Calculated properties

Calculations on CuAl₂O₄ spinel with DFT-r2SCAN yield a volume-specific absorption cross-section σ_abs/V of a small sphere in H₂O (400–700 nm) of 3.3 μm²/μm³ and a volume-specific absorption cross-section σ_abs/V of a small sphere in H₂O (700–1350 nm) of 5.2 μm²/μm³.
Calculations on Pt₂ZnAl₂ intermetallic (#164) with DFT-r2SCAN yield a volume-specific absorption cross-section σ_abs/V of a small sphere in H₂O (400–700 nm) of 20 μm²/μm³ and a volume-specific absorption cross-section σ_abs/V of a small sphere in H₂O (700–1350 nm) of 6.8 μm²/μm³.
With DFT-r2SCAN, we obtain for Hf₃As (hafnium arsenide) (#15) a volume-specific absorption cross-section σ_abs/V of a small sphere in H₂O (400–700 nm) of 15 μm²/μm³ and a volume-specific absorption cross-section σ_abs/V of a small sphere in H₂O (700–1350 nm) of 4.8 μm²/μm³.
Calculations on Sr₂Cu₂Ga intermetallic (#15) with DFT-r2SCAN yield a volume-specific absorption cross-section σ_abs/V of a small sphere in H₂O (400–700 nm) of 33 μm²/μm³ and a volume-specific absorption cross-section σ_abs/V of a small sphere in H₂O (700–1350 nm) of 5.0 μm²/μm³.
Calculations on DyCu₄Al₈ intermetallic (#139) with DFT-r2SCAN yield a volume-specific absorption cross-section σ_abs/V of a small sphere in H₂O (400–700 nm) of 8.9 μm²/μm³ and a volume-specific absorption cross-section σ_abs/V of a small sphere in H₂O (700–1350 nm) of 3.4 μm²/μm³.
Calculations on Ba₄O₃ (barium oxide) (#166) with r2SCAN+rVV10 yield a volume-specific absorption cross-section σ_abs/V of a small sphere in H₂O (400–700 nm) of 11 μm²/μm³ and a volume-specific absorption cross-section σ_abs/V of a small sphere in H₂O (700–1350 nm) of 31 μm²/μm³.
With DFT-r2SCAN, we obtain for La3S4 (I-43d) a volume-specific absorption cross-section σ_abs/V of a small sphere in H₂O (400–700 nm) of 4.3 μm²/μm³ and a volume-specific absorption cross-section σ_abs/V of a small sphere in H₂O (700–1350 nm) of 11 μm²/μm³.
Calculations on Zr₃RhGa₃ intermetallic (#63) with DFT-r2SCAN yield a volume-specific absorption cross-section σ_abs/V of a small sphere in H₂O (400–700 nm) of 18 μm²/μm³ and a volume-specific absorption cross-section σ_abs/V of a small sphere in H₂O (700–1350 nm) of 5.4 μm²/μm³.
Calculations on In₃Ga₄Sn₂ intermetallic (#2) with DFT-r2SCAN yield a volume-specific absorption cross-section σ_abs/V of a small sphere in H₂O (400–700 nm) of 5.9 μm²/μm³ and a volume-specific absorption cross-section σ_abs/V of a small sphere in H₂O (700–1350 nm) of 1.6 μm²/μm³.
With DFT-r2SCAN, we obtain for Zr₂BiP (zirconium bismuth phosphide) (#160) a volume-specific absorption cross-section σ_abs/V of a small sphere in H₂O (400–700 nm) of 13 μm²/μm³ and a volume-specific absorption cross-section σ_abs/V of a small sphere in H₂O (700–1350 nm) of 4.6 μm²/μm³.
With DFT-r2SCAN, we obtain for S1 Si1 Th1 (#139) a volume-specific absorption cross-section σ_abs/V of a small sphere in H₂O (400–700 nm) of 13 μm²/μm³ and a volume-specific absorption cross-section σ_abs/V of a small sphere in H₂O (700–1350 nm) of 9.4 μm²/μm³.
With DFT-r2SCAN, we obtain for Cu₃TiSe₄ (copper titanium selenide) (#215) a volume-specific absorption cross-section σ_abs/V of a small sphere in H₂O (400–700 nm) of 7.1 μm²/μm³ and a volume-specific absorption cross-section σ_abs/V of a small sphere in H₂O (700–1350 nm) of 6.3 μm²/μm³.